First-principles data

1. In2VAsO8 in I-4: AM05 formation enthalpy -1.63 eV/atom
2. Ni2CoTi3Si3 in P3m1: MACE-MPA-0 (machine-learned potential) formation enthalpy -0.32 eV/atom